According to PBE, Ba2YCu5S6 (C2/m, No. 12) ((100) in-plane biaxial strain of +0.75%) has a unit-cell edge length a of 13.78 Å, a b-axis lattice constant of 4.081 Å, a c of 10.33 Å, a theoretical density of 4.996 g cm⁻³, a ⟨d_NN⟩ of 2.454 Å and a d_min(Y–first shell) of 2.748 Å.
According to PET-MAD-S 1.6 (machine-learned potential), InAlP2 (P3m1, No. 156) has a bulk modulus B_0 of 72 GPa.
At the TPSS level, BaNi2Sb2O8 (R3) shows a total magnetic moment per atom of 0.0 μB per atom.
According to r²SCAN, ZrTiCl6 (P-31m, No. 162) (remark: doubtful: it includes the strain energy of another functional's geometry) has a formation energy of -2.0 eV per atom.